First-principles data

| Compound | System | Functional | Remark | Thermodynamically stable charge state for all Fermi levels in the gap of bixbyite In$_2$O$_3$ [e] |
|---|---|---|---|---|
| O vacancy near the amorphous-Al$_2$O$_3$/bixbyite-In$_2$O$_3$(001) interface | distance to interface 1 = 3.0 Å, in a-Al$_2$O$_3$, Al coordination number 3 | hybrid DFT (HSE06) | one site in one model; shallow levels aren't counted; a lower structure may be missing | 2 |